Calculated properties

At the DFT (LDA) level, antifluorite Li₂Se (space group Fm3̄m, #225) shows a bulk modulus K of 38 GPa.
According to DFT-PBEsol, GaAl3P3As (space group R3m) (on the lattice of GaAl3P3Sb) has a bulk modulus K of 62 GPa.
At the AFQMC level, CsMgF3 (space group Pm-3m) (started as I4/mcm) shows a bulk modulus K of 73 GPa.
According to PET-OMAD-S (machine-learned potential), MgScInAl (space group Pmmm, #47) has a bulk modulus K of 62 GPa.
According to PET-OMat-S (machine-learned potential), TaV₂CrN₄ (space group R3m, #160) has a bulk modulus K of 260 GPa.
According to SevenNet-l3i5 (machine-learned potential), LaCu₂O₄ (space group I4₁/a, #88) has a bulk modulus K of 140 GPa.
According to MACE-MPA-0 (machine-learned potential), Sr₂CoGe (space group R3m, #160) (at the lattice parameters of Sr₂IrGe) has a bulk modulus K of 17 GPa.
At the PET-OMat-S (machine-learned potential) level, PtNi₃ (space group I4/mmm, #139) shows a bulk modulus K of 207 GPa.